| crystal | space group | functional | energy of formation [eV/atom] |
|---|---|---|---|
| cubic intermetallic SrTiIrAl | F-43m | PET-OMat-S (machine-learned potential) | -0.1 |